When the Σ33 [11-2] symmetrical tilt boundary with a (714) boundary plane in f.c.c. rhodium is calculated with PBEsol (remark: the same calculation in r2SCAN missed its lab check), the E$_{GB}$ is 1.743 J m⁻².

We ran PBEsol on the Σ3 [1-10] (774)_1/(558)_2 asymmetric tilt boundary in a bcc Mo bicrystal (remark: the same calculation in r2SCAN missed its lab check) and found that its E$_{GB}$ is 1.936 J m⁻².

We ran r²SCAN on the asymmetric 48.6° grain boundary (2 -5 0)/(-14 -1 8) (Σ87) in fcc Cu (remark: not checked against measurements) and found that its E$_{GB}$ is 1.05 J m⁻².

We ran r²SCAN on the Σ21 (4-21)[11-2] symmetric tilt grain boundary in fcc Ir (remark: this method missed its lab check) and found that its E$_{GB}$ is 1.758 J m⁻² and its excess volume divided by interface area, δV is 0.35 Å.

When the asymmetric 86° grain boundary (8 -9 1 5)/(4 -3 -1 -15) in hcp Ru is calculated with PBEsol (remark: not checked against measurements), the E$_{GB}$ is 2.44 J m⁻².